First-principles data

compound & symmetry & system & method & remark & result \\
\hline
ZrMnRh2 & Fm-3m & - & HSE06 & - & theoretical band-gap energy 0.00 eV \\
Ti2FePtSb2 & I-42d & - & PBEsol & - & average volume per atom 18.0 A^3/atom \\
IrRhCo10Ni2 & Pm & - & PBEsol & - & crystal density 10.72 g cm⁻³; nearest-neighbor distance averaged over all atoms 2.442 Å; lattice parameter a 4.364 Å; lattice parameter b 2.522 Å; unit-cell parameter c 14.18 Å; angle between the a and c axes of the conventional cell 95.98 ° \\
UWB4 & Cmmm & substitutional zirconium on the uranium site (ZrU), 1 in 4 & PBEsol & - & lattice parameter a 7.303 Å; lattice parameter b 9.314 Å; unit-cell parameter c 3.573 Å; average bond length at the dopant site (18 nearest neighbors) 2.782 Å; relative change in volume per atom -1.103 % \\
ordered In0.875Al0.125As0.625Sb0.375 & Pm & substitutional silicon on the arsenic site (SiAs) (site 1 of 5), 1 in 10 & HSE06 & - & substitution energy E_sub 1.72 eV \\
Ti2Ir2NiCuGa2 & P-4m2 & neutral titanium on the copper site (TiCu), 32-atom cell, from the pure elements & r2SCAN & - & ΔE_f -0.64 eV \\
Tm & - & (001) film, about 8 Å thick, with Zr for the outermost Tm & HSE03 & doubtful & WF 3.43 eV \\
Ga2CrAlO6 & R3 & - & PBEsol & doubtful & orientationally averaged effective hole mass (harmonic average) 4.108 m0 \\
Ta5Mn4Fe & P4/mmm & (110) surface, 6.4 Å film & r2SCAN & - & magnetic moment per atom 0.64 Bohr magnetons per atom \\
Co5Pd & P-3m1 & (10-10) surface, 8.8 Å film & HSE06 & doubtful: the cells may be in different spin or electronic states, so their differences needn't come from the stated change & WF 4.24 eV \\
NiCuF6 & R-3 & - & HSE06 & doubtful & magnetic moment per atom 0.12 Bohr magnetons per atom \\
MgZn6O7 & Imm2 & neutral oxygen vacancy defect (VO) (site 2 of 4), 28-atom cell, from the pure elements & r2SCAN & - & ΔE_f 4.61 eV \\
WPd12In3 & P4/mmm & - & optB86b-vdW & - & N(E) within ~0.4 eV of E_F 0.552 states/eV per atom \\
Hf2ZnC & - & (10-10) film, about 8 Å thick (on the ordered crystal's own axes) & HSE06 & - & WF 3.69 eV \\
TiRu5Si4 & P4/mmm & (110) surface, 6.2 Å film & r2SCAN+SOC & - & WF 4.79 eV \\
La2Pt3Zn4In & P-4m2 & neutral indium on the lanthanum site (InLa), 30-atom cell & HSE06 & - & N(E) within ~0.4 eV of E_F 0.415 states/eV per atom \\